First-principles data

KLiGe4Si2P6 (space group Pm, No. 6) / the study of doping limits (r2SCAN, against HSE06's band edges) / lowest Fermi level attainable by p-type doping, referenced to the VBM 1.06 eV / n-type Fermi-level limit below EC 0.95 eV / lower of the n-type and p-type doping limits 0.95 eV
Fe3CoB4 (space group Pmm2) / r²SCAN / shear elastic modulus 173 GPa / E-modulus 424 GPa
Ti2Nb2Sb2N3 (space group P-3m1, No. 164) / r²SCAN / ρ_calc 6.95 g/cc / energy relative to competing phases 164 meV per atom / crystal binding energy relative to isolated atoms 5.73 eV atom⁻¹ / N(EF) 0.41 per eV per atom
CaNi2O5 (space group P-1, No. 2) / r2SCAN+U+rVV10 / ρ_calc 4.49 g/cc / energy relative to competing phases 45 meV per atom
Rb3MnRh2Hf4O14 (space group P-1) / r²SCAN (remark: the magnetic order is undecided) / total magnetic moment per atom 0.2 μB/atom
(C16H17ONSe)(C16H17O2N) (space group P1, No. 1), (100) surface plane / r2SCAN+D4 / specific surface energy 0.1 J/m²
Bi4V2W2O17 (space group P1) / r2SCAN+U / bulk modulus K 33 GPa
Ta2NiAl3 (space group P6_3/mmc, No. 194) / r²SCAN / Fermi velocity (RMS average) 4.16 10⁵ m/s / plasma energy along the a direction 2.32 eV / b-axis plasma energy ħω_p 2.32 eV / plasma frequency along the c axis 4.11 eV